First-principles data

- BiMnO₄ in No. 109: r²SCAN+U minimum Mn–O interatomic distance 1.94 Å, minimum Bi–O interatomic distance 2.10 Å
- NaFeCl₃ in No. 11: r²SCAN+U+rVV10 minimum Fe–Cl interatomic distance 2.37 Å, minimum Na–Cl interatomic distance 2.67 Å
- Rh₂Zn₂Al₇ in No. 12: r2SCAN minimum Rh–Al interatomic distance 2.43 Å, minimum Zn–Al interatomic distance 2.67 Å
- CaCo₄Si₆ in No. 121: r2SCAN minimum Co–Si interatomic distance 2.19 Å, minimum Ca–Co interatomic distance 2.90 Å